Ge3SiTe4 in #31 / HSE06 hybrid DFT / calculated energy band gap 0.5 eV